Calculated properties

When Rb2CeNdSe4 [P2/m] is calculated with r2SCAN+rVV10, the net moment without the 4f moments of Nd is 0.00 μB per formula unit.

We ran r²SCAN on orthorhombic GdNdS3 [Cmcm] and found that its net moment without the 4f moments of Nd is 7 μB per formula unit and its magnetisation without the 4f moments of Nd is 0.67 T.

When rhombohedral Nd5Ce3N8 [R-3m] is calculated with r²SCAN, the net moment without the 4f moments of Nd is 0.00 μB per formula unit.

We ran r²SCAN on Nd2GdAuO6 [P-1] and found that its net moment without the 4f moments of Nd is 0.00 μB per formula unit.

We ran r2SCAN+rVV10 on monoclinic NdCeNa2Se4 [P2/m] and found that its net moment without the 4f moments of Nd is 1 μB per formula unit and its magnetisation without the 4f moments of Nd is 0.054 T.